DFT results

Compound & Space group & System & Theory & Remark & Result \\
\hline
cubic Si & Fd-3m & in uniaxial strain normal to (111), lateral lattice held & r2SCAN meta-GGA & - & true tensile stress (at 18% tensile strain) 20.9 GPa; true tensile stress (at 21% tensile strain) 20.5 GPa \\
gas-phase reaction HfCpBr3 → HfCpBr2 + Br & - & - & PBE0-D3(BJ) & not checked against measurements & bond dissociation enthalpy at 298 K 414.7 kJ/mol; reaction entropy at 298 K and 1 bar 137 J/(mol K) \\
amorphous indium gallium oxide with an atomic In:Ga ratio of 2:1 & - & In atom (bonded to 5 O; 2.66 Å from the defect) at an O vacancy holding one H (charge +1; as H on metal; the missing O was bonded to 1 In and 2 Ga; nearest metals Ga at 2.1 Å, Ga at 2.5 Å, In at 3.1 Å, Ga at 3.2 Å and Ga at 3.6 Å) & r2SCAN meta-GGA & not checked against measurements; a learned potential made the glass; without the cell's charged background, about 0.2 eV higher per unit of positive charge; with the core hole its sign may differ & initial-state In 1s binding-energy shift (relative to its element's mean in the defect-free film) 0.35 eV; initial-state In 1s binding-energy shift (relative to the same atom without the defect) 0.04 eV \\
gas-phase ion-pair formation e⁻ + BCl2(NMe2) → BCl2⁺ + NMe2⁻ + e⁻ & - & - & CCSD(T)//ωB97X-D3(BJ) & not checked against measurements & thermochemical threshold energy at 0 K 12.23 eV \\
Ge (Fd-3m) with As on 1.56% of the Ge sites (6.8×10²⁰ cm⁻³) & - & periodic array of neutral dopants, at the undoped r2SCAN lattice, no spin-orbit coupling, conduction band edge taken at L & HSE06 on r²SCAN geometries & not checked against measurements & band velocity relative to the undoped band's (corrected for the array's band folding, at the Fermi surface) 0.97; spectral weight kept by the unfolded band (at the Fermi surface) 86 %; share of the band on As (at the Fermi surface) 6.5 %; share of the band on the replaced atom before doping (at the Fermi surface) 1.6 % \\
the third transition state in the aqueous cleavage of the Si-Si bond of SiF-Si under the dimer of a nine-atom cage cut from Si(100) and capped with H (a cluster model of silicon) by OH⁻ & - & 3 further explicit waters, etchant at 1 mol/L, associative path; at this point: H transfer & B3LYP-D4/C-PCM & - & Si-Si distance (bond to the leaving group) 3.909 Å; magnitude of the imaginary frequency 936 cm-1 \\
gaseous ReCp(CO)2(PF3) & - & - & PBE0-D3(BJ) & - & dipole moment 4.86 D; HOMO energy -6.89 eV; theoretical HOMO-LUMO gap 6.25 eV; zero-point energy 298.3 kJ/mol; standard entropy at 298 K 502 J/(mol K); harmonic wavenumber of the strongest infrared band 2042 cm-1 \\
a-Ga$_2$O$_3$ & - & O atom (bonded to 3 Ga; 3.75 Å from the defect) at interstitial H (charge -1; as H on metal; nearest metals Ga at 1.6 Å, Ga at 2.1 Å, Ga at 2.8 Å, Ga at 2.8 Å and Ga at 3.5 Å) & r2SCAN meta-GGA & such values missed their lab check; a learned potential made the glass; usually not the lowest form at this charge & quadrupole coupling C_Q of ¹⁷O 5.80 MHz; field-gradient asymmetry η 0.35 \\
beta-Si3N4 & P63/m & B on Si's site next to C on Si's site, charge 0, spin 1/2, about C1 symmetry, nucleus: Si with 4 N at 1.72 to 1.73 Å, 1.72 Å from the atom with the most spin, the higher in isotropic coupling's size of 2 such & HSE06 hybrid DFT & the isotropic part lacks core polarization & principal ²⁹Si hyperfine value (smallest in size) 31.4 MHz; principal ²⁹Si hyperfine value (middle in size) 32.1 MHz; principal ²⁹Si hyperfine value (largest in size) 33.5 MHz \\
Sc-V co-doped m-ZrO$_2$ (P21/c), 3.12 cat% Sc and 3.12 cat% V & - & stress-free, one quasi-random Zr30ScVO64 cell & r²SCAN+rVV10 & - & monoclinic angle 99.1 degrees; volume per cation site 34.97 Å³ \\
gaseous TiCl2(NH3) & - & name: amminedichlorotitanium & ωB97X-D3(BJ) & - & shortest Ti-Cl distance (center to ligand) 2.282 Å; longest Ti-Cl distance (center to ligand) 2.293 Å; Ti-N distance 2.213 Å; Cl-Ti-Cl angle 156 degrees; smallest Cl-Ti-N angle 96 degrees; largest Cl-Ti-N angle 108 degrees \\
a single Ru adatom on two layers of pseudomorphic Pd on W(110) & - & - & transition-state theory on r²SCAN+rVV10 & not checked against measurements; the adatom is metastable, as it's lower once it enters or rearranges the surface; a lower route may have been missed; the added element's arrangement is assumed; the prefactor is assumed, and may be tenfold off & rate per path of exchange with a surface atom (25 °C) 3.4 s⁻¹; rate per path of exchange with a surface atom (100 °C) 890 s⁻¹; rate per path of exchange with a surface atom (250 °C) 500000 s⁻¹; rate per path of exchange with a surface atom (400 °C) 1.7e+07 s⁻¹ \\